Calculated properties

We ran PBEsol on Mg-Zr co-doped h-BN-like AlN (8.33% Mg, 8.33% Zr of cation sites), constrained to be planar (-3% biaxial strain relative to the wurtzite phase's (0001) plane, one Al40Mg4Zr4N48 SQS cell) (remark: not checked against measurements) and found that its energy relative to the wurtzite film is 519.5 meV per formula unit. We ran PBEsol on layered hexagonal (held flat) Al0.75Sc0.25N with Si on 6.25% of the cation sites and compensating vacancies on 2.08% of the cation sites (clamped to the wurtzite phase's (0001) plane at -3% biaxial strain, one quasi-random Al32Sc12Si3N48 cell) (remark: not checked against measurements) and found that its energy relative to the wurtzite film is 451.7 meV per formula unit. We ran r2SCAN on layered hexagonal ZnO doped with 8.33 cat% Be, held flat (+1% biaxial strain relative to the wurtzite phase's (0001) plane, one Zn44Be4O48 SQS cell) (remark: not checked against measurements) and found that its energy relative to the wurtzite film is 199.4 meV per formula unit. We ran LDA on layered hexagonal (held flat) GaN with Ca on 8.33% of the cation sites and Si on 8.33% of the cation sites (clamped to the wurtzite phase's (0001) plane at -2% biaxial strain, one quasi-random Ga40Ca4Si4N48 cell) (remark: not checked against measurements) and found that its energy relative to the wurtzite film is 623.8 meV per formula unit.